Computed values

α-Ga₂O₃, +1.5% uniaxial deformation along [11̄00], cell otherwise fixed; GFN1-xTB (tight binding); energy relative to the unstrained cell: 1.530 meV/atom; uniaxial stress, positive in tension: 3.060 GPa
SrPbNd₄O₈ in Amm2, orthorhombic, (010)-plane biaxial strain: +3%; PET-OMat-S (machine-learned potential); energy relative to the unstrained cell: 18.25 meV/atom; mean in-plane stress, positive in tension: 5.327 GPa
Mg₃SbBi in P3m1, trigonal, (0001)-plane biaxial strain: -1.6%; r2SCAN; energy relative to the unstrained cell: 4.635 meV/atom; mean in-plane stress, positive in tension: -1.770 GPa
BaAlBO₃F₂ in P6̄2c, hexagonal, (0001)-plane biaxial strain: -1.5%; PET-OMAD-S (machine-learned potential); energy relative to the unstrained cell: 3.398 meV/atom; mean in-plane stress, positive in tension: -3.127 GPa
GaSb, +3% uniaxial deformation along [111], cell otherwise fixed; LDA; energy relative to the unstrained cell: 8.011 meV/atom; uniaxial stress, positive in tension: 3.029 GPa
Mg₂SSe in P4̄m2, tetragonal, ε_[001] = -1.6%, uniaxial; r2SCAN+D3(BJ); energy relative to the unstrained cell: 0.522 meV/atom; uniaxial stress, positive in tension: -0.418 GPa
Ni3Pb2S2 in R-3m, +2% biaxial strain in the (0001) plane, other dimensions held; PET-OMat-S (machine-learned potential); energy relative to the unstrained cell: 5.645 meV/atom; mean in-plane stress, positive in tension: 2.371 GPa
half-Heusler NbCoSn, (001)-plane biaxial strain: +0.75%; PBEsol; energy relative to the unstrained cell: 1.896 meV/atom; mean in-plane stress, positive in tension: 2.591 GPa